| Compound | Space group | Case | Functional | Remark | Result |
|---|---|---|---|---|---|
| baddeleyite-type HfO₂ | - | N–Ta defect pair (N_O–Ta_Hf), most stable geometry for each charge state | HSE06 | the pair may not be bound; its two charges lie on unlike sites or axes; not checked against measurements | transition level above valence band (+3/0) 1.41 eV; pressure coefficient of the transition level's height above the valence band (+3/0) -6 meV/GPa; pressure coefficient of the transition level's depth below the conduction band (+3/0) 7 meV/GPa |
| indium aluminum phosphide (InAlP₂) | P-4m2 | substitutional Fe impurity at the In site | r2SCAN with HSE06 band edges | less sure for a partly filled d or f shell; this method missed its lab check | transition level above valence band (0/-1) 1.12 eV; transition level below conduction band (0/-1) 1.14 eV |